1. interstitial O near the interface of SiO2 on 4H-SiC(11-20), 0.6 Å into the amorphous SiO2 from interface 1, bonded to 2 Si at charge +2, bonded to 2 Si at charge -2: TASK (remark: one site in one model; shallow levels aren't counted; its rebonding leaves an atom further out short of a bond; the defect moves or rebonds away from this site; its depth differs with its charge) stable charge state at the VBM of 4H-SiC 2 e, most stable charge state when EF lies at the CBM of 4H-SiC -2 e